DFT results

r2SCAN+rVV10 gives a neutral As atom on N's site in H-covered AlN(0001) surface (H atop 3 of 4 outermost atoms, 1.00 nm² lateral cell) (remark: charges from the smooth valence density) a Bader charge of the As atom (in the sixth atomic layer) of -2.22 e.